Calculated properties

MgTiB4 (space group Immm) / r2SCAN / theoretical band gap 0.00 eV
2H-BaMnO3 (space group P63/mmc) / HSE06 (remark: not the ground state) / theoretical band gap 2.73 eV
monoclinic NaOH(010) surface (space group P2₁/m), 6.7 Å thick / HSE06@PBE / theoretical band gap 4.25 eV
lithium aluminum sulfide LiAlS₂ (space group P3m1), (112̄0) surface plane, 9.4 Å thick / HSE06@PBE / theoretical band gap 3.38 eV
Ge1 N4 Si2 (space group P2₁/m) / GLLB-SC / theoretical band gap 5.46 eV
clausthalite (PbSe) / GW (G0W0 from PBE) / theoretical band gap 0.73 eV [measured: band gap = 0.26 eV (NaCl type, at L)]
Ge1 O4 Zr1 (space group I4₁/a) / HSE06@PBE / theoretical band gap 5.89 eV
Ta-W-Mo compound TaWMo₃ (space group Cm) / r2SCAN / theoretical band gap 0.00 eV